Formula; Symmetry; Case; Method; Remark; Hole mass (harmonic mean over directions) [m_e]
BaRaSe2 (barium radium selenide); P4/mmm, No. 123; 1/1 superlattice; r2SCAN; -; 0.528
ZnB2O4; C2/c; -; PBEsol+SOC; -; 1.942
Sc2Hf2O7 (scandium hafnium oxide); Fd-3m, No. 227; -; r²SCAN+D3(BJ); doubtful; 0.795
InGaAl4P6 (indium gallium aluminum phosphide); P3m1, No. 156; -; r2SCAN; -; 0.403
YTeI; Pmmn; -; rVV10; doubtful; 0.429
GaNbO4; F-43m; -; MS-B86bl; doubtful; 4.322
HRhSe2; Pmn21; -; mTASK; -; 0.778
Ca2AlVO6 (calcium aluminum vanadium oxide); Fm-3m, No. 225; -; r2SCAN; doubtful; 1.071
InNaP2S3Se3; P1, No. 1; -; rVV10; doubtful; 1.194
AuBa2FO2; R-3m, No. 166; -; r2SCAN; doubtful; 4.040
Li2BeSnSe4; I-4; -; TM; -; 0.544
ordered Mg0.8Hg0.2O; I4/m, No. 87; -; LAK; doubtful; 1.900